Calculated properties

compound  symmetry  theory  theoretical E_g [eV]
B4O5F2  C2/m  hybrid DFT (HSE06)  7.18
OsTl3Br2Cl6  C2/m  hybrid DFT (HSE06)  0.70
CaLiCsCl4  P21/m  hybrid DFT (HSE06)  6.51
EuKRb2Cl6  R-3m  hybrid DFT (HSE06)  2.68